[DFT-r2SCAN] beta-AlCuO2: mean electron effective mass = 0.55 m_e